Computed values

Task: estimate the DFT-r2SCAN result for cubic Cd1 Pb3 S4 (space group P4̄3m).
Answer: cell parameter a 6.419 Å, mass per unit volume 5.414 g/cm3 and average nearest-neighbor distance ⟨dNN⟩ 2.683 Å